DFT results

r²SCAN+rVV10 run on Hf4S7Se in Cm, 2D sheet, 2-layer (remark: doubtful) finished: electron band mass = 0.45 m0
r2SCAN meta-GGA run on In5AlAsP5 in R3 finished: electron band mass = 0.10 m0
DFT (PBEsol) run on RbTiSe2 in C2/c (remark: doubtful: the gap is so narrow that the bands may be inverted) finished: electron band mass = 1.77 m0
r2SCAN meta-GGA run on Cs3KAu2P2 in Pm finished: electron band mass = 0.43 m0
TASK run on ZnGa2S2Te2 in P1 (remark: doubtful) finished: electron band mass = 0.31 m0
r2SCAN meta-GGA run on Al6P5As in C2 finished: electron band mass = 0.31 m0
rMS-RPBEl run on K3NbO2Se2 in Fmm2 (remark: doubtful) finished: electron band mass = 1.75 m0
DFT-LDA run on MgCdPbHgSe4 in I-4 finished: electron band mass = 0.60 m0
GLLB-SC run on WMoS4 in Pc (remark: doubtful) finished: electron band mass = 0.68 m0
LDA+U+SOC run on Mn2NiO8 in P-3 finished: electron band mass = 1.75 m0
r²SCAN+D3(BJ) run on Mo5Se9Te in Cm (remark: doubtful) finished: electron band mass = 0.63 m0
GAM run on Ca2OCl2 in P-3m1 finished: electron band mass = 0.95 m0